First-principles data

crystal	symmetry	case	theory	remark	work function Φ [eV]
PtNi(11-20)	P3m1	8.0 Å film	MGGAC	-	4.75
Ti5O2	-	thin (001)-oriented layer, about 8 Å thick, with V for the outermost Ti	r2SCAN	-	3.27
In2PtRhBa(100)	P4/nmm	9.3 Å film	HISS+SOC	-	3.49
NbTaTi2C4(110)	P4mm	4.4 Å film	r2SCAN+SOC	-	3.44
SnAuPd(110)	I4mm	15.0 Å film	r2SCAN	-	4.68
SnPd2Mn(110)	Fm-3m	8.9 Å film	PBEsol	-	4.51
Co2Sc7S2(010)	Imm2	6.8 Å film	HSE06	-	3.80
TaHf2C2N(11-20)	P3m1	6.4 Å film	HSE12s	-	3.48
BiSnCuCo(11-20)	P3m1	6.1 Å film	r2SCAN	-	4.36
In4AgAu(101)	P4/mmm	3.8 Å film	r2SCAN	doubtful	4.01
Sn2Te3	R-3m	sheet, 3 layers	PBEsol	-	4.86
NiMoB2(010)	P21/m	9.1 Å film	r2SCAN+rVV10	-	5.01
CuFe2Zr3	-	thin (110)-oriented layer, about 9 Å thick, with Zn for the outermost Cu	r2SCAN	-	4.15
Co4HfAs2(100)	P42/mnm	7.0 Å film	r2SCAN	doubtful	4.66
Sn2Ir2Ca(110)	P4/nmm	8.7 Å film	HISS+SOC	-	4.29
FeNaP(101)	P4/nmm	16.4 Å film	PBEsol	-	4.07
Al4AgCo2(11-20)	R3m	7.0 Å film	WC	-	4.02
Ni6Ge2Si	P-62m	(10-10) surface, 5.6 Å film	optPBE-vdW	-	4.97
Ag3Zr2(110)	I4/mmm	4.7 Å film	r2SCAN+SOC	-	3.90
Al2Cu3Ti(10-10)	P63/mmc	10.6 Å film	r2SCAN+rVV10	-	4.47
GaPd2Ba(10-10)	P63/mmc	11.4 Å film	r2SCAN	-	3.08
CaYPt2	-	(110) film, about 10 Å thick (on the ordered crystal's own axes), with Cd for the outermost Ca	HISS	-	3.63
Sn2CuCo(10-10)	P-3m1	3.4 Å film	LDA	-	4.49
InAuLa	-	thin (001)-oriented layer, about 12 Å thick (on the ordered crystal's own axes), with Sr for the outermost La	AM05	-	1.89